| Crystal | Symmetry | Case | Theory | Remark | Formation energy [eV] |
|---|---|---|---|---|---|
| RbGaBiH | P3m1 | neutral H vacancy, 36-atom cell, from the pure elements | DFT (PBEsol) | - | 0.7 |
| Ni2CuAl3 | P21/m | neutral Va_{Ni} center (site 1 of 2), 24-atom cell, from the pure elements | WC | doubtful: it includes the strain energy of another functional's geometry | 1.4 |